Simulation summary

1. (111) surface of platinum, initially bare, with 1.2 chlorine atoms added per square nanometer, recoil ejection of Cl from the surface, topmost Cl, bonded to 3 Pt atoms of the slab, initial velocity along the outward normal, 0.80 nm² supercell, T = 0 K: DFT-r2SCAN mean Cl–Pt anchoring bond length, pre-kick 2.47 Å, initial Bader charge of the Cl recoil atom -0.30 e, average Bader charge on the bonded Pt neighbours prior to recoil 0.05 e